Calculated properties

[PBE] Pb2Se6SnTi (Pmm2): formation energy = -0.51 eV/atom
[LAK] ordered Ta0.5Nb0.5N (P-6) (remark: doubtful: it includes the strain energy of another functional's geometry): formation energy = -1.18 eV/atom
[PBE] TiTa2NbAl8 (Imm2) (remark: doubtful: it includes the strain energy of another functional's geometry): formation energy = -0.30 eV/atom
[PBE+D3(BJ)] ordered FeS0.25Te0.75 (P4mm): formation energy = -0.17 eV/atom
[PBE+U] Ba3CrF10 (Cmcm): formation energy = -3.61 eV/atom
[LAK] Pt2Si3Ta (Pmc21) (remark: doubtful: it includes the strain energy of another functional's geometry): formation energy = -0.54 eV/atom
[LDA] Ir2NiSi6 (Immm): formation energy = -0.54 eV/atom
[PBE] CPdTb3V (P21): formation energy = -0.04 eV/atom